Simulation summary

[PBEsol+SOC] α-MnMoO4-type CrVO4: maximum site-projected spin moment = 2.660 μB, max. abs. orbital moment on a single atom = 0.039 μB; vs expt.: CrVO4 (Cmcm): ordered moment 2.1 μB (for Cr, 4.2 K)